With DFT-r2SCAN, we obtain for RuAlO4 (space group P-421m, tetragonal) a net magnetic moment μ of 0.00 μB per atom.

With DFT-r2SCAN, we obtain for ZnRu2Ba2Sb4 (space group Pm, monoclinic) a net magnetic moment μ of 0.00 μB per atom.